## rock-salt CsBr (space group Fm-3m), -1.5% biaxial strain in the (001) plane
DFT (PBE) results
energy relative to the unstrained cell: 1.987 meV/atom
mean in-plane stress, positive in tension: -0.439 GPa

## O6 Pb1 Sr1 Ti2 (space group P4/mmm), +0.75% biaxial strain in the (001) plane
DFT (r2SCAN) results
energy relative to the unstrained cell: 1.348 meV/atom
mean in-plane stress, positive in tension: 2.667 GPa

## B1 N2 Sc1 (space group Cm), +2.4% biaxial strain in the (100) plane
DFT (PBEsol) results
energy relative to the unstrained cell: 13.68 meV/atom
mean in-plane stress, positive in tension: 9.333 GPa

## wurtzite AlSb, +4.5% shear strain between [1-100] and [0001]
DFT (LDA) results
energy relative to the unstrained cell: 4.233 meV/atom
shear stress: 1.058 GPa